RPBE//rev-vdW-DF2 run on the reaction Ru(CH2CHCHCH2)(PhEt)* → Ru(CH2CHCHCH)(PhEt)* + H* on Ru(0001) precovered with 0.6 PhEt per nm², 1.59 nm² cell, PhEt: ethylbenzene finished: energy of the transition state relative to the gas-phase reactant = 0.24 eV
optB88-vdW//rev-vdW-DF2 run on the reaction CH3OH* → CH3O* + H* on Rh(111) precovered with 1.9 (Cp) per nm², 1.57 nm² cell (remark: the same calculation in rev-vdW-DF2 missed its lab check on clean surfaces' barriers; any barrier to entering the layer is left out) finished: energy of the transition state relative to the gas-phase reactant = 0.08 eV